Simulation summary

SiH3Cl adsorbed on Si-terminated CoSi2(111) carrying 4.0 preadsorbed C5H5 per nm², slab cell with a surface area of 1.49 nm²; r2SCAN+rVV10//rev-vdW-DF2 (remark: the same calculation in rev-vdW-DF2 missed its lab check on clean surfaces; the layer has a lower arrangement that the search missed); adsorption energy, with more negative values meaning stronger binding: -0.41 eV
TaC (Fm-3m), Cd migration by the vacancy mechanism, on C's site, paired with a vacancy of C, rich limits set by the pure elements or spontaneous vacancies, ignoring other compounds; PBEsol on r2SCAN geometries (remark: the same calculation in r2SCAN missed its lab check; diffusion in real samples may be far faster); Q with thermal equilibrium vacancies (Ta-rich limit): 3.07 eV; Q with thermal equilibrium vacancies (C-rich limit): 3.50 eV
Ru (P63/mmc), osmium solute on a ruthenium site at an edge ⟨a⟩ dislocation on the basal plane, b = 1/3⟨11-20⟩, line direction ⟨1-100⟩, slip plane (0001), one defect per 9.3 Å of dislocation line; RPBE on PBEsol geometries (remark: the same calculation in r2SCAN missed its lab check in other metals); segregation energy to the dislocation, sign chosen so that positive means attraction: 0.03 eV
α-quartz GeO2 (P3121), Pt_i center; HSE06; d_min(Pt–O), q = +3: 1.94 Å; d_min(Pt–O), q = +2: 2.01 Å; d_min(Pt–O), q = +1: 2.04 Å; d_min(Pt–O), q = 0: 2.01 Å
zincblende GaP, (Cd_Ga–Cd_Ga) defect complex, charge -1, spin 1/2, about C2v symmetry, nucleus: P with 4 Ga at 2.36 to 2.37 Å, 7.72 Å from the atom with the most spin, mean of 2 alike; r2SCAN on HSE06 geometries (remark: the isotropic part lacks core polarization); isotropic ³¹P hyperfine coupling constant: 21.4 MHz; ³¹P anisotropic hyperfine coupling constant b (A∥ = a + 2b): 11.5 MHz
diamond(100)-(2×1), with one H on each dimer atom, after replacing 11.9 H per nm² by Br, 1.01 nm² slab cell; r2SCAN+rVV10 (remark: a rebuilt layer, which a real surface needn't reach; this method missed its lab check on level shifts); valence-band maximum (VBM) of the upper half-slab on the absolute vacuum scale: -4.92 eV; conduction band minimum of the slab's upper half relative to vacuum: -4.46 eV
ZrSiO4 (I41/amd), N on O's site next to P on Si's site, charge -1, spin 1/2, about C1 symmetry; HSE06 (remark: this charge is never the stable one); integrated spin density summed over all N sites: 0.00 electrons; integrated spin density summed over all O sites: 0.21 electrons; integrated spin density summed over all P sites: 0.01 electrons; integrated spin density summed over all Si sites: 0.02 electrons; integrated spin density summed over all Zr sites: 0.76 electrons
missing Si atom near the SiO2/4H-SiC(1-100) interface, at a depth of 2.1 Å in the 4H-SiC from interface 2, site bound to 4 C; TASK (remark: one site in one model; shallow levels aren't counted; the defect moves or rebonds away from this site; includes a wider rearrangement of the stack); lowest-formation-energy charge state with the Fermi level at the valence band edge of 4H-SiC: 2 e; thermodynamically stable charge state with the Fermi level at the 4H-SiC CBM: -3 e
GaAl7N8 (Cm), Nb on Ga's site, an ordered alloy; HSE06; d_min(Nb–N), q = -1: 2.08 Å; magnitude of the Nb displacement from its lattice site for defect charge -1: 0.18 Å
Ga2SeTe bilayer of GaSe-type layers in AbbA CbbC stacking, the lower layer Se-Ga-Ga-Te and the upper Te-Ga-Ga-Se from the bottom, stacking notation starts at the bottom, capitals mark anions; optB86b-vdW (remark: not checked against measurements); interlayer shear mode (SM) frequency for rigid layers: 12.4 cm-1; out-of-plane rigid-layer mode frequency: 21.9 cm-1
amorphous SiO2 with 4.1 OH per nm², reaction O-H* + O-Ti(OEt)3* → (O)2Ti(OEt)2* + EtOH (later ligand exchange; following O-H* + Ti(OEt)4 → O-Ti(OEt)3* + EtOH; the grafted Ti is bonded to one O of the surface), 1.45 nm² cell; HSE06-D3(BJ)//r2SCAN+rVV10 with a CCSD(T) cluster correction (remark: r2SCAN+rVV10 missed its lab check on barriers; may be largely strain; one patch of a glass that a learned potential made); barrier height ΔE‡: 0.78 eV; back-reaction barrier from the surface-bound products: 0.68 eV; overall energy barrier including desorption (largest rise from any state to a subsequent one): 1.16 eV
O-site N near the a-Al2O3/a-InGaZn4O7 interface, 1.0 Å deep in the a-InGaZn4O7 layer measured from interface 1, bonded to 1 Al, 2 Ga and 1 Zn; HSE06 (remark: one site in one model; this method missed its lab check); isotropic N-14 hyperfine coupling constant of the atom with the largest spin density, charge state +4: 42.5 MHz
single nitrogen vacancy near the interface of fully strained Al0.5Ga0.5N on (0001)-oriented GaN, 3.5-Å depth in Al0.5Ga0.5N relative to interface 1, where Al0.5Ga0.5N meets the (0001) Ga-face of GaN, 2 bonds to Al and 2 to Ga; HISS (remark: one site in one model; one charge is only metastable; the same calculation in HSE06 missed its lab check); (0/-1) charge transition level above the VBM of GaN: 4.12 eV
bare α-Al2O3(1-102) slab, ordered monolayer of the sulfonic acid C18H38O3S (R-SO3H → RSO3* + H*, R = octadecyl, H* on a surface anion), Γ = 2.74 molecules nm⁻², 2/cell; rev-vdW-DF2; n(gauche) for the tail bonds: 0 per cell; average number of bonds anchoring the adsorbate to the surface: 2 per molecule; mean molecule–substrate oxygen–aluminum bond distance: 1.92 Å
β-Si3N4(0001) with 6.0 NH2/nm² and 6.0 NH/nm² after substituting F for 4.0 NH2/nm², one impact of a neutral 50 eV Ar atom, incidence: normal, impact parameters: 1.43 Å (F, 0.2 Å deep) and 1.64 Å (H, 0.8 Å deep), slab temperature: 0 K, depth origin: topmost host atom, positive downward; r2SCAN molecular dynamics (remark: one trajectory, not a mean); projectile's kinetic energy 33.7 fs into the simulation: 6.17 eV; projectile's kinetic energy 74.9 fs into the simulation: 1.97 eV; projectile's kinetic energy 164.5 fs into the simulation: 0.44 eV; projectile's kinetic energy 238.1 fs into the simulation: 0.92 eV; projectile's kinetic energy 312.4 fs into the simulation: 1.92 eV
β-Ga2O3, Zn_i center, in the q = +2 charge state; HSE06; shortest Zn–O interatomic distance: 1.84 Å; spring constant for stretching between zinc and the closest oxygen atom: 14.7 eV/Å²; zinc–oxygen separation for the 2nd to 3rd closest neighbouring oxygen atoms: 1.92 Å; Zn–O stretching force constant for the 2nd to 3rd nearest O atoms: 8.8 eV/Å²; Zn–O distance (4th nearest O atom): 2.23 Å; k_stretch(Zn–O) for the 4th nearest O: 0.7 eV/Å²